ωB97X-D3(BJ) predicts that gaseous AsS2⁺ (singlet, rearranged, cation of: arsenic disulfide) has a zero-point vibrational energy of 0.087 eV.